(001)-oriented MgScNi surface (space group Cmcm), d_slab = 7.5 Å | r²SCAN | mean distance to the nearest neighbour: 2.558 Å | distance between the film's outermost nuclei: 5.764 Å | shortest distance between two atoms: 2.440 Å
SrW4O12 (space group Im-3m) | OFR2 | density of states within about 0.4 eV of the Fermi level: 0.141 states/eV per atom
(101)-oriented HfCuGe2 surface (space group P4/nmm), d_slab = 10.4 Å | MS-B86bl | density of states within about 0.2 eV of the Fermi level: 0.499 states/eV per atom
As7P (space group P1) | rVV10 (remark: doubtful: the gap is so narrow that the bands may be crossed or inverted) | calculated band gap: 0.03 eV
ordered PbSe0.4Te0.6 (space group C2/m), Li atom occupying a Pb lattice site (Li_Pb) (next to 6 Se), on 1 of 15 sublattice sites | HSE (remark: doubtful: it includes the strain energy of another functional's geometry) | substitution energy: -0.18 eV
Zn4Ge4TeSe3 (space group P3m1) | GGA-PBEsol (remark: doubtful: the cell and its end members may not have kept one structure) | energy of mixing from ZnGeTe and ZnGeSe in the P3m1 structure: 9.011 meV/atom
Y4SnSbS2 (space group P2/m) | PET-OMat-S (machine-learned potential) | volume: 25.5 Å³/atom
WAl3 (space group Pmm2), neutral W-on-Al antisite (site 2 of 3), 32-atom cell | HISS | density of states within about 0.4 eV of the Fermi level: 0.264 states/eV per atom
AcTlSe2 (space group R-3m) | GGA-PBEsol | volume: 32.9 Å³/atom
ordered In1.5Ga1.5N2As (space group P3m1), neutral missing In atom (v_In) (site 2 of 3), 36-atom supercell, elemental reference states | HSE (remark: doubtful: it includes the strain energy of another functional's geometry) | defect formation energy: 1.00 eV
(001)-oriented rocksalt PbPo surface, d_slab = 6.6 Å | rVV10 | electron affinity: 3.64 eV
(11-20)-oriented ordered K0.5Na0.5CdSb surface (space group P-3m1), d_slab = 9.6 Å | WC | calculated band gap: 0.60 eV
(010)-oriented CdSbO2Cl surface (space group P21/m), d_slab = 12.0 Å | HISS+SOC | ionization energy: 6.78 eV
Zr3Sn (space group Pm-3m), As atom occupying a Sn lattice site (As_Sn), on 1 of 8 sublattice sites | r²SCAN | substitution energy: -0.23 eV
ZrWN2 (space group P-6m2), neutral N self-interstitial (N_i), periodic cell with 32 atoms | GGA-PBEsol | density of states within about 0.4 eV of the Fermi level: 0.373 states/eV per atom
Nb2CuAl3 (space group P63/mmc) | mBEEF | density of states within about 0.4 eV of the Fermi level: 0.324 states/eV per atom
TiRu2Ni3Al4 (space group P4mm) | GGA-PBEsol | bulk modulus: 189 GPa
PdAu3 (space group Pmm2), neutral interstitial O (O_i), periodic cell with 32 atoms | BEEF-vdW | density of states within about 0.4 eV of the Fermi level: 0.389 states/eV per atom
ordered Mg0.5Zn0.5S0.25Te0.75 (space group Pm), neutral missing Zn atom (v_Zn) (site 2 of 2), periodic cell with 32 atoms | r²SCAN | mean outward shift of the defect site's first shell of neighbours: -0.055 Å | largest shift of a host atom: 0.351 Å
Pb2AsI (space group R3m), Sn atom occupying an As lattice site (Sn_As), on 1 of 7 sublattice sites | r²SCAN+SOC | density of states within about 0.4 eV of the Fermi level: 0.163 states/eV per atom
Y8Ge3SbTe4 (space group R-3m), neutral antisite Te on the Ge sublattice (Te_Ge), periodic cell with 32 atoms | TASK | density of states within about 0.4 eV of the Fermi level: 0.241 states/eV per atom
thortveitite (Sc2Si2O7) (space group C2/m), Ti substituting for Si, 1 in 8 | HSE | lattice constant a: 6.472 Å | lattice constant b: 8.560 Å | lattice constant c: 4.751 Å | mean distance from the doped site to its 4 nearest neighbours: 1.800 Å | change in volume per atom: 1.633 %
Fe6CoPt (space group Pmmm), Ni atom occupying a Co lattice site (Ni_Co), on 1 of 4 sublattice sites | GGA-PBEsol | density of states within about 0.4 eV of the Fermi level: 0.847 states/eV per atom | spin polarisation near the Fermi level: -40.87 % | net spin moment of the cell: 71.7 μB | largest spin moment on one atom: 2.777 μB
Hf5Fe2Au (space group I4/mcm), neutral missing Au atom (v_Au), periodic cell with 32 atoms | GGA-PBEsol | density of states within about 0.4 eV of the Fermi level: 0.919 states/eV per atom